Calculated properties

We ran HSE06 on Al substituting for Si (site 6 of 6) in SiC (space group Cm) (1 in 12) (remark: doubtful) and found that its total spin moment per cell is 0.249 μB and its max. atomic spin moment ms is 0.039 μB.